We ran r²SCAN on F on O's site in amorphous In-Ga-Zn oxide (In:Ga:Zn = 2:1:2) (Fermi level at the conduction band minimum, against ½F2 and ½O2) (remark: a learned potential made the glass; not checked against measurements; some sites trap no further electrons; some of its traps are shallow in r2SCAN, and may ionise in a larger cell) and found that its σ of the defect formation energy E^f over all sampled sites for q = -1 is 0.48 eV.

We ran rev-vdW-DF2 on an ordered monolayer of the phosphonic acid C18H39O3P (R-PO(OH)2 → RPO3* + H2, R = octadecyl) on unmodified molybdenum (110) (surface density 4.77 molecules per nm², 1 in each cell) (remark: not checked against measurements) and found that its reaction energy per molecule relative to the uncoated surface and gas-phase molecules (negative = favorable) is -4.63 eV, its monolayer formation energy per unit area from the uncoated surface and the gas (negative if favourable) is -22.1 eV/nm² and its surface work function prior to functionalisation is 4.82 eV.

We ran r²SCAN+rVV10 on a regular Ga-O bond near the interface of amorphous Al2O3 on β-Ga2O3(-201) (1.8 Å into the β-Ga2O3 from interface 1, total charge 0, reaction: Ga-O + H2 → Ga-H + H-O) (remark: one path at one site in one model; an end point may not be fully relaxed; the products have a lower arrangement; not checked against measurements) and found that its formation energy of the final state from the neutral site and gas-phase H$_2$ is 3.01 eV.

We ran ωB97M-V//r²SCAN+rVV10 on SiH$_4$ on an amorphous Al$_2$O$_3$ film surface with [OH] = 7.2 nm⁻² (non-dissociative adsorption, θ = 0.90 nm⁻²) (remark: not checked against measurements; one small patch, and a learned potential made the glass; the surface is metastable, as it has a lower form; a bond of the surface opens) and found that its electronic adsorption energy ΔE$_{ads}$, exothermic negative is -0.51 eV.

When Dy-doped antipolar orthorhombic Pbca ZrO$_2$ with 18.8% Dy on the cation sites and 4.69% charge-compensating O vacancies on the O sites (0 GPa, Zr$_{26}$Dy$_6$O$_{61}$ quasirandom supercell, single configuration) is calculated with HSE06 on r²SCAN+rVV10 geometries (remark: not checked against measurements; the polar phase is strongly distorted; a more distorted form of the stress-free polar phase is lower; the antipolar phase is strongly distorted; a more distorted form of the stress-free antipolar phase is lower; 4f levels left out), the top of the occupied states relative to that of the polar Pca2_1 phase, anion-aligned is -0.01 eV and the anion-aligned conduction band edge, with the polar Pca21 phase's conduction band edge as zero is -0.04 eV.

We ran r²SCAN on a self-supporting film (orientation (110), thickness 0.67 nm) of rhodium (Rh) (#225) (5-atomic-layer slab, ordered H adsorption on the top side at 9.8 × 10¹⁴ atoms/cm², conduction along [1$\bar{1}$0] at 300 K, site-projected within atomic spheres) (remark: magnetic here, unlike the bulk, perhaps spuriously; functionals differ widely on its moments) and found that its fraction of the ballistic conductance carried by the adsorbed H atoms is 0.2 %, its layer-resolved ballistic conductance fraction (layer 1 from the top) is 20.9 %, its layer-resolved ballistic conductance fraction (layer 2 from the top) is 24.6 %, its layer-resolved ballistic conductance fraction (layer 3 from the top) is 15.0 %, its layer-resolved ballistic conductance fraction (layer 4 from the top) is 20.1 % and its layer-resolved ballistic conductance fraction (layer 5 from the top) is 19.2 %.

We ran scalar-relativistic CCSD(T) on an isolated system of one neutral titanium atom and one neutral bismuth atom (lowest electronic state found, relative to the separated-atom limit) (remark: not checked against measurements; lacks spin-orbit coupling, which matters here) and found that its two-body interaction energy at 2 Å separation is 2.005 eV, its two-body interaction energy at 2.2 Å separation is 0.075 eV and its two-body interaction energy at 2.4 Å separation is -0.909 eV.

We ran r²SCAN+rVV10 on Cu_2 cluster on the clean TiN(100) surface (energetically best arrangement flat on the substrate) and found that its shortest Cu-Cu distance in the cluster is 2.27 Å, its d$_{min}$(N_surf) is 1.92 Å, its cluster net charge from Bader analysis is -0.12 e, its net spin magnetisation of the cluster by Hirshfeld partitioning is 0.0 Bohr magnetons and its energy to detach the cluster from the support with its shape held frozen (positive if bound) is 2.81 eV.